{"compound": "yttrium zirconium nitride (Y2ZrN3)", "space_group": "P-3m1, #164", "method": "optB86b-vdW", "density of states within about 0.2 eV of the Fermi level [states/eV per atom]": 0.193}
{"compound": "calcium vanadium sulfide (CaVS3)", "space_group": "Pnma, #62", "method": "HSE06", "formation energy [eV/atom]": -1.4}
{"compound": "ZrSPo", "space_group": "Pnma, #62", "system": "uniaxial strain ε = +2% along [100]", "method": "r2SCAN+D3(BJ)", "energy relative to the unstrained cell [meV/atom]": 2.879, "uniaxial stress, positive in tension [GPa]": 1.591}
{"compound": "Cs8SeSTe2", "space_group": "P2/m", "method": "SCAN+rVV10", "mean electron effective mass [m_e]": 0.33}